rhombohedral intermetallic TaNb<sub>2</sub>Au<sub>6</sub> in R-3m / LDA / longitudinal speed of sound in a polycrystal 4.373 km/s / transverse speed of sound in a polycrystal 2.153 km/s / elastic Debye temperature 283.0 K
tetragonal CuGa<sub>2</sub>AsS<sub>2</sub> in I-4m2, +2% [100] uniaxial strain, lateral dimensions fixed / HSE06 / lowest optical phonon at the zone centre (negative if imaginary) 73.54 cm⁻¹
rhombohedral ScGaN<sub>2</sub> (scandium gallium nitride) in R-3m, P = 5 GPa / PET-OMat-S (machine-learned potential) / volume 10.4 Å³/atom
TaWV2S8 in Pmm2, +1.6% biaxial strain in the (010) plane / r2SCAN+D3(BJ) / lowest optical phonon at the zone centre (negative if imaginary) 26.12 cm⁻¹
LiLuC2O6 in R-3, +0.8% uniaxial strain along [0001] / PBEsol / static dielectric constant 12.0
Y2Ni2Te in P-6m2, +2% biaxial strain in the (0001) plane / r2SCAN / strain normal to the (0001) plane -1.855 %
orthorhombic intermetallic Pd<sub>3</sub>Cu<sub>5</sub> in Cmmm, +2.4% [001] uniaxial strain / LDA / density of states within about 0.2 eV of the Fermi level 0.378 states/eV per atom
orthorhombic Ag<sub>2</sub>HgSiS<sub>2</sub>Se<sub>2</sub> in Fmm2 / HSE06 / calculated band gap 1.10 eV
triclinic Li<sub>2</sub>InAlSeS<sub>3</sub> in P1, biaxial ε<sub>∥</sub> = +1.6%, (001) plane / r2SCAN / calculated band gap 3.19 eV
Te2Se in P63mc, +1% uniaxial strain along [1-100] / HSE06+D3 / lowest optical phonon at the zone centre (negative if imaginary) 15.31 cm⁻¹
monoclinic Mg<sub>3</sub>Te<sub>2</sub>S in Cc, biaxial ε<sub>∥</sub> = +0.75%, (001) plane / HSE06 / calculated band gap 3.08 eV
BaNi2Si2O7 in I4/mmm / MS0 (remark: not the ground state; doubtful: it includes the strain energy of another functional's geometry) / formation energy -2.12 eV/atom